PBE run on SnVSe4 in Pc finished: N(E) within ~0.4 eV of EF = 0.444 states/eV per atom, spin polarization P close to the Fermi level = 57.71 %, maximum spin magnetic moment on a single atom = 1.231 μ_B